Task: estimate the LAK on r²SCAN geometries result for an O atom (bonded to 2 Ga and 2 Zn at 1.84 to 2.29 Å) in InGaZnO<sub>4</sub> in the amorphous state (defect-free, melt-quenched sample 6) (remark: such values missed their lab check; a learned potential made the glass).
Answer: ¹⁷O NMR quadrupolar coupling parameter C_Q -2.65 MHz